First-principles data

crystal & symmetry & theory & volume [Å³/atom] \\
\hline
PbSn2TeSe2 & Pnma & r2SCAN+rVV10 & 29.4 \\
HfTi2O6 & I4_1/amd, tetragonal & r2SCAN+rVV10 & 12.2 \\
Mg2SeS & R-3m & r2SCAN+rVV10 & 18.9 \\
BeSi3H6 & P-1, triclinic & r²SCAN & 15.7 \\